Simulation summary

| Formula | Case | Theory | Remark | Gibbs energy barrier at 25 °C (largest rise from the reactants or any minimum reached first) [kJ/mol] | Log10 of the Eyring rate per bond in s⁻¹ (25 °C, 1 mol/L of etchant) |
|---|---|---|---|---|---|
| Si-Si bond oxidation by HOCl in water (silicon cluster model SiH(SiH3)2-SiH3) | concerted oxidation with 3 additional explicit waters, etchant concentration 1 mol L⁻¹ | ωB97M-V/C-PCM//B3LYP-D4 | this method missed its lab check | 119.3 | -8.1 |
| aqueous cleavage of the Si-N bond of SiF3-N(SiH3)2 (a cluster model of silicon nitride) by water (helped by NH4⁺) | extra explicit waters: 3, etchant: 1 M, mechanism: associative | LC-ωPBE-D3(BJ)/SMD//B3LYP-D4 | this method missed its lab check; ωB97M-V's Si-N barriers are far below those from measured etch rates | 41.3 | 5.6 |